DFT results

Zirconium replacing niobium in VTaNbC3 (#156) (1 in 4) was studied in PBEsol (remark: doubtful: the cells may differ in a second way, such as a distortion that only some of them made, so their differences needn't come from the stated change), where its substitution energy E_sub equals -0.64 eV.